DFT results

| crystal | space group | case | method | remark | result |
|---|---|---|---|---|---|
| Be2Si2As3P | C2, #5 | (110) facet, terminated by a half layer of As, with Be beneath, from the bulk band edges | HSE06 | - | VBM depth below vacuum 5.2 eV |
| zircon-type ZrSiO4 | - | phosphorus-on-silicon substitution | r2SCAN with HSE06 band edges | - | charge-state transition level (+/0) referenced to the VBM 5.46 eV; donor ionization energy (+/0) 0.98 eV |
| beta-Si3N4 | - | nitrogen vacancy next to an oxygen-on-nitrogen substitution | PBE0 | O_N–v_N(-2) has rearranged away from the named sites; the host may rearrange around O_N(-1) | Eb (O_N[-] + V_N[-] -> (O_N–V_N)[2-], > 0 is attractive) 1.08 eV |
| TaSiAs | P4/nmm, #129 | - | r2SCAN | - | N(EF) including spin-orbit coupling 0.23 per eV per atom |
| 2H-YCuO2 | P63/mmc | (10-11) surface, ending in half a plane of Y over O | r2SCAN | - | onset of empty surface states below the bulk CB edge 1.11 eV; average surface stress (fxx + fyy)/2 (positive in tension) 0.0 N/m |
| Ca3Al2Si2 | Immm | (001) surface, ending in Ca over Si | r2SCAN | - | average surface stress (fxx + fyy)/2 (positive in tension) 1.0 N/m |
| CePt2B | P6222, #180 | (10-10) facet, terminated by a half layer of Pt, with CeB beneath and, on the other side, terminated by a half layer of Pt, with Pt beneath | r2SCAN | - | avg. surface energy γs 1.49 J m⁻²; half the trace of the mean surface stress tensor (tensile positive) 1.1 N/m |
| C9H6CrO3 | P21/m, #11 | excess electron self-trapped as a small polaron | r2SCAN+rVV10 | - | EST 0.48 eV; level position below the CBM 1.79 eV; lattice distortion energy 1.31 eV |
| Zr8ON2 | C2/m, #12 | (110) facet, terminated by a half layer of O, with Zr beneath | r2SCAN | - | WF 3.3 eV |
| BaIn2As2 | P2/m, #10 | (10-1) facet, In-terminated, with In and In beneath, from the bulk band edges | r2SCAN+rVV10 | - | VBM depth below vacuum 4.4 eV |
| quartz (SiO2) | P3221, #154 | silicon vacancy next to an arsenic-on-silicon substitution | PBE0 | As_Si–v_Si(-1) has rearranged away from the named sites; the host may rearrange around As_Si–v_Si(-1) | acceptor ionization energy (0/-) 3.67 eV |
| Co4Ga3Al | P4/mmm, #123 | (100) facet, terminated by a half layer of Co, with Ga3Al beneath | r2SCAN | - | average surface stress (fxx + fyy)/2 (positive in tension) 1.5 N/m |
| NiIr2F9 | P321, #150 | - | r2SCAN | - | magnetization 0.23 T; spin polarization at the Fermi level -100 % |
| stannite Ag2CdGeSe4 | I-42m, #121 | nitrogen-on-selenium substitution | r2SCAN+rVV10 with HSE06 band edges | - | acceptor ionization energy (0/-) 0.45 eV; charge-state transition level (0/-) under the CBM 0.42 eV |
| Cu2MgGeTe4 | I-42m, #121 | chromium-on-magnesium substitution | r2SCAN+rVV10 with HSE06 band edges | further charges may be stable | acceptor ionization energy (0/-) 0.71 eV; charge-state transition level (0/-) under the CBM 0.17 eV |
| Na3As | P63/mmc, #194 | lithium-on-sodium substitution, site 2b at 0 0 0.25, in the growth that favours it most | r2SCAN with HSE06 band edges | - | midgap formation energy 0.13 eV |